Computed values

With r2SCAN+rVV10, we obtain for C16H15ClN2OS (P-1, #2) an average net Bader charge per C atom of 0.15 e, an average net Bader charge per H atom of 0.11 e, an average net Bader charge per O atom of -1.22 e, an average net Bader charge per N atom of -1.32 e, an average net Bader charge per S atom of -0.01 e and an average net Bader charge per Cl atom of -0.25 e.